Calculations on cubic rubidium cadmium fluoride with GLLB-SC yield a computed bandgap E_g from the GLLB-SC potential of 6.27 eV.